Computed values

r2SCAN+rVV10 run on bare C54-TiSi2(001), MoO2Cl2 adsorbed on a full inhibitor layer of butanal (bound by butanal → C4H7O* + H*; 3.8 per nm²), 1.57 nm² cell (remark: the reference layer relaxed to a lower form; the slab has a lower form) finished: shortest Cl–Ti distance between the molecule and the surface (Cl in the molecule, Ti in the surface) = 2.64 Å, shortest Mo–Si distance between the molecule and the surface (Mo in the molecule, Si in the surface) = 2.65 Å, shortest O–Ti distance between the molecule and the surface (O in the molecule, Ti in the surface) = 1.82 Å, h(Mo) of the precursor above the uppermost heavy atom of the unperturbed layer = -2.7 Å, Bader net charge of the adsorbate = -1.03 e
r2SCAN+rVV10 run on TiC(100) (clean surface), HfCl4 adsorbed on a full inhibitor layer of butanethiol (bound by BuSH → C4H9S* + H*; 2.5 per nm²), surface cell area 1.21 nm² finished: shortest Cl–Ti distance between the molecule and the surface (Cl in the molecule, Ti in the surface) = 2.68 Å, shortest Hf–C distance between the molecule and the surface (Hf in the molecule, C in the surface) = 2.16 Å, h(Hf) of the precursor above the uppermost heavy atom of the unperturbed layer = -2.2 Å, Bader net charge of the adsorbate = -0.48 e
r2SCAN+rVV10 run on TiN(100) (clean surface), MoCl5 adsorbed on a full inhibitor layer of pyrrole (bound by pyrrole → C4H4N* + ½ H2; 3.9 per nm²), less one molecule per cell,, surface cell area 1.78 nm² finished: shortest Cl–Ti distance between the molecule and the surface (Cl in the molecule, Ti in the surface) = 2.42 Å, h(Mo) of the precursor above the uppermost heavy atom of the unperturbed layer = -0.5 Å, Bader net charge of the adsorbate = -1.27 e
r2SCAN+rVV10 run on amorphous TiO2 with 4.1 OH per nm², MoCl5 adsorbed on a full inhibitor layer of aniline (bound by aniline + OH* → C6H6N* + H2O; 2.7 per nm²), less one molecule per cell,, 1.46 nm² cell (remark: one patch of a glass that a learned potential made) finished: shortest Cl–Ti distance between the molecule and the surface (Cl in the molecule, Ti in the surface) = 2.41 Å, closest Mo···N contact, Mo of the molecule to N of an inhibitor = 2.06 Å, h(Mo) of the precursor above the uppermost heavy atom of the unperturbed layer = -1.6 Å, Bader net charge of the adsorbate = -0.45 e